{"formula": "Zr2Zn", "sg": "I4/mmm", "case": "(1 0 3) facet, slab: large", "xc": "RPBE", "hydrogen adsorption energy calculated with the RPBE functional [eV]": -1.02}